Calculated properties

According to r2SCAN shifted to the HSE06 gap, benitoite-type TlGe3TaO9 has a n(0) of 1.82, an optical dielectric constant of 3.31, a refractive index at a wavelength of 589 nm of 1.85, a double refraction at long wavelengths of 0.004, an optical birefringence at 589 nm of 0.006 and an Abbe number of 34.

At the r2SCAN+rVV10 shifted to the HSE06 gap level, monoclinic Na3Er2TmTe6 (C2/m, no. 12) shows a n(0) of 2.60, an optical dielectric constant of 6.77, a refractive index at a wavelength of 589 nm of 2.90, a double refraction at long wavelengths of 0.170, an optical birefringence at 589 nm of 0.298 and a direct-transition absorption onset at α = 1 × 10⁴ cm⁻¹ of 2.99 eV.

At the r2SCAN+U shifted to the HSE06 gap level, rhombohedral Al3CrO6 (R3, no. 146) shows a n(0) of 1.83, an optical dielectric constant of 3.35, a refractive index at a wavelength of 589 nm of 1.85, a double refraction at long wavelengths of 0.011, an optical birefringence at 589 nm of 0.011 and an Abbe number of 56.

According to r2SCAN shifted to the HSE06 gap, CaSc2S4 (Pnma) has a n(0) of 2.54, an optical dielectric constant of 6.45, a refractive index at a wavelength of 589 nm of 2.74, a double refraction at long wavelengths of 0.065, an optical birefringence at 589 nm of 0.092 and a direct-transition absorption onset at α = 1 × 10⁴ cm⁻¹ of 2.76 eV.

At the r2SCAN shifted to the HSE06 gap + SOC level, Ba5Bi2OSe (P4/mmm) shows a n(0) of 2.96, an optical dielectric constant of 8.74, a refractive index at a wavelength of 589 nm of 3.00, a double refraction at long wavelengths of 0.120, an optical birefringence at 589 nm of 0.144 and a direct-transition absorption onset at α = 1 × 10⁴ cm⁻¹ of 0.61 eV.

According to r2SCAN shifted to the HSE06 gap, orthorhombic RbTb2CuS4 (Cmcm, no. 63) has a n(0) of 2.36, an optical dielectric constant of 5.57, a refractive index at a wavelength of 589 nm of 2.53, a double refraction at long wavelengths of 0.129, an optical birefringence at 589 nm of 0.147 and a direct-transition absorption onset at α = 1 × 10⁴ cm⁻¹ of 2.50 eV.

According to r2SCAN+rVV10 shifted to the HSE06 gap, C14H14CoN2O4 (P-1) has a n(0) of 1.75, an optical dielectric constant of 3.07, a refractive index at a wavelength of 589 nm of 1.82, a double refraction at long wavelengths of 0.384, an optical birefringence at 589 nm of 0.499 and an Abbe number of 11.

At the r2SCAN+U shifted to the HSE06 gap level, triclinic La2ZnCrO6 (P-1, no. 2) shows a n(0) of 2.25, an optical dielectric constant of 5.06, a refractive index at a wavelength of 589 nm of 2.35, a double refraction at long wavelengths of 0.155, an optical birefringence at 589 nm of 0.226 and a direct-transition absorption onset at α = 1 × 10⁴ cm⁻¹ of 2.55 eV.

At the r2SCAN+rVV10 shifted to the HSE06 gap level, trigonal Nb3SCl7 (P3m1, no. 156) shows a n(0) of 2.52, an optical dielectric constant of 6.35, a refractive index at a wavelength of 589 nm of 2.26, a double refraction at long wavelengths of 0.398, an optical birefringence at 589 nm of 0.345 and a direct-transition absorption onset at α = 1 × 10⁴ cm⁻¹ of 1.73 eV.

According to r2SCAN+rVV10 shifted to the HSE06 gap, monoclinic HgN2F2 (C2/m, no. 12) has a n(0) of 1.58, an optical dielectric constant of 2.51, a refractive index at a wavelength of 589 nm of 1.60, a double refraction at long wavelengths of 0.088, an optical birefringence at 589 nm of 0.090 and an Abbe number of 42.

According to r2SCAN shifted to the HSE06 gap, orthorhombic KYP2O7 (potassium yttrium diphosphate) (Cmcm, no. 63) has a n(0) of 1.59, an optical dielectric constant of 2.52, a refractive index at a wavelength of 589 nm of 1.60, a double refraction at long wavelengths of 0.026, an optical birefringence at 589 nm of 0.027 and an Abbe number of 72.

According to r2SCAN+rVV10 shifted to the HSE06 gap, orthorhombic TlHBr (Immm, no. 71) has a n(0) of 2.08, an optical dielectric constant of 4.31, a refractive index at a wavelength of 589 nm of 2.18, a double refraction at long wavelengths of 0.072, an optical birefringence at 589 nm of 0.089 and an Abbe number of 14.